Computed values

[HSE06] PtS (P4₂/m), substitutional Na impurity at the Pt site (site 1 of 3), 1 of 16 replaced: calculated largest E_g near the Fermi energy = 0.849 eV, calculated energy separation between the highest filled and lowest empty states = 0.000 eV; vs observed: undoped PtS (tetragonal, B17, P42/mmc): optical gap 0.8 eV (polycrystal)
[r²SCAN0] InGa₅Sb₆ (P2): calculated largest E_g near the Fermi energy = 1.231 eV, calculated energy separation between the highest filled and lowest empty states = 1.231 eV
[r²SCAN0] YAgSeTe (Cmm2), neutral Se interstitial, 32-atom cell: calculated largest E_g near the Fermi energy = 2.294 eV, calculated energy separation between the highest filled and lowest empty states = 2.294 eV
[HSE06] chalcopyrite-type ZnSiP₂, substitutional Sc impurity at the Zn site, 1 of 8 replaced (remark: doubtful: the moment doesn't fit the electron count, so bands are partly filled on this k-mesh): calculated largest E_g near the Fermi energy = 1.588 eV, calculated energy separation between the highest filled and lowest empty states = 0.000 eV, net μ_spin per cell = 0.747 μB, largest local magnetic moment (spin contribution) = 0.294 μB; vs observed: undoped ZnSiP2 (I-42d): band gap 2.2 eV (approximate value)
[HSE06] Y₂MnSnO₆ (R3): calculated largest E_g near the Fermi energy = 3.139 eV, calculated energy separation between the highest filled and lowest empty states = 3.139 eV, largest local magnetic moment (spin contribution) = 4.561 μB
[HSE06] Na₃Ag₃Mn₃Te₅S (P31m), intermediate defect pair (remark: not the ground state): calculated largest E_g near the Fermi energy = 1.079 eV, calculated energy separation between the highest filled and lowest empty states = 1.079 eV, net μ_spin per cell = 30 μB, largest local magnetic moment (spin contribution) = 4.572 μB, E(pair) − E(isolated defects) = -0.061 eV
[HSE06] CsNbCl₆ (R3̄m), substitutional Zr impurity at the Nb site, 1 of 4 replaced: calculated largest E_g near the Fermi energy = 2.763 eV, net μ_spin per cell = 1 μB, largest local magnetic moment (spin contribution) = 0.109 μB
[HSE06@PBE] MoPO₅ (P4/n), substitutional N impurity at the O site (1-fold site), dopant: N, 5%: calculated largest E_g near the Fermi energy = 1.756 eV, calculated energy separation between the highest filled and lowest empty states = 1.386 eV, net μ_spin per cell = 3 μB, largest local magnetic moment (spin contribution) = 0.808 μB
[rVV10] Mn2Cl2BrI (Cm), neutral I vacancy, 24-atom cell (remark: doubtful: the cell, or its vacuum, may be too small for this result): calculated largest E_g near the Fermi energy = 1.138 eV, calculated energy separation between the highest filled and lowest empty states = 0.000 eV
[r²SCAN+D4] K₃NaAg₂As₂ (Pm): calculated largest E_g near the Fermi energy = 1.254 eV, calculated energy separation between the highest filled and lowest empty states = 1.254 eV
[LAK] Hf₂ZrTi₂S₁₀ (P3m1): calculated largest E_g near the Fermi energy = 0.716 eV, calculated energy separation between the highest filled and lowest empty states = 0.716 eV
[LDA] Be₂Zn₄SeTe₅ (Cm): calculated largest E_g near the Fermi energy = 1.322 eV, calculated energy separation between the highest filled and lowest empty states = 1.322 eV